Sr₆Y₃CdAg₅ [C2/m, No. 12], far configuration by HSE (remark: doubtful: it includes the strain energy of another functional's geometry) => pair association energy (negative favors association) -0.015 eV
CaGeP₂O₈ [C2/c, No. 15] by DD-r2SCANH => computed max. energy gap near EF 8.703 eV, computed electronic gap between occupied and empty levels 8.703 eV
AlB₅N₆ [C2, No. 5], (1 0 0) surface plane, t_film = 11.9 Å by r2SCAN+rVV10 (remark: doubtful: it includes the strain energy of another functional's geometry) => specific surface energy 2.59 J m-2
HgAlSCl [P3m1], (11-20) surface, 5.4 Å film by r²SCAN => E_vac − E_VBM 6.73 eV
NiAs-type IrSn, (1 1 0) surface plane, t_film = 10.4 Å by WC => mean density of states in a window of roughly ±0.2 eV centred on EF 0.422 states/eV per atom
CaIn3Bi2 [C2/c], (001) surface, 13.4 Å film by GGA-PBEsol => specific surface energy 0.48 J m-2
Hf₃GeN₂ [P6₃/mmc, No. 194], Sb_Ge center, doped with 25% antimony by GGA-PBEsol => mean density of states in a window of roughly ±0.4 eV centred on EF 0.344 states/eV per atom
MgCuP [F-43m], (110) surface, 4.1 Å film by GGA-PBEsol => specific surface energy 0.78 J m-2
Hf₅Fe₄Pd [P4/mmm, No. 123] by GGA-PBEsol => bulk modulus 182 GPa
Al₂B₄N₅P [P1, No. 1], S_N center (site 2 of 3), site fraction 1/15 by rev-vdW-DF2 => computed max. energy gap near EF 1.385 eV, computed electronic gap between occupied and empty levels 0.000 eV
V2GaC [P63/mmc], Li substituting for Ga, 1 in 8 by HSE => mean density of states in a window of roughly ±0.4 eV centred on EF 0.388 states/eV per atom
Mg₉AlPd₄Cu₂ [P1, No. 1], far configuration by r²SCAN => shortest Al–Al distance 4.834 Å
AgZnGaTe₃ [Cm, No. 8] by MACE-MPA-0+D3(BJ) (machine-learned potential) => formation energy -0.25 eV per atom
Cs₃IrF₆ [C2/m, No. 12], (0 1 0) surface plane, t_film = 9.6 Å by HSE => specific surface energy 0.29 J m-2
chalcopyrite magnesium germanium phosphide, Ni_Ge center, site fraction 1/8 by LDA+U => net spin magnetisation per cell 1.998 Bohr magnetons, largest local spin magnetic moment μ_spin 0.799 Bohr magnetons
Au₄Si [C222₁, No. 20], Ge_Si center, site fraction 1/6 by vdW-DF-C09 (remark: doubtful: it includes the strain energy of another functional's geometry) => substitution energy E_sub 0.59 eV
dihafnium sulfide [P6₃/mmc, No. 194] by HISS => mean density of states in a window of roughly ±0.4 eV centred on EF 0.313 states/eV per atom
HfZrSn₂S₈ [I-4m2, No. 119], (1 0 0) surface plane, t_film = 8.3 Å by HSE => computed Eg 1.45 eV
MgYAl₄ [Immm, No. 71], (1 0 0) surface plane, t_film = 8.9 Å by GGA-PBEsol => work function φ 4.08 eV
TaW₃, (010)-oriented slab, thickness ≈ 9 Å, indexed as {110} in the underlying cubic cell by r²SCAN => work function φ 4.72 eV
MnFeGe [Pmmn, No. 59], (0 1 0) surface plane, t_film = 7.5 Å by PBEsol+SOC (remark: doubtful: it includes the strain energy of another functional's geometry) => specific surface energy 2.25 J m-2
TaTi₅ [P6/mmm, No. 191] by r²SCAN => computed Eg 0.00 eV
Y₂NiGe [P2₁/m, No. 11], (0 1 0) surface plane, t_film = 4.1 Å by r2SCAN+rVV10 => specific surface energy 1.47 J m-2
HfZrCr4 [F-43m], neutral Zr-on-Hf antisite, 24-atom cell by GGA-PBEsol => mean density of states in a window of roughly ±0.4 eV centred on EF 0.807 states/eV per atom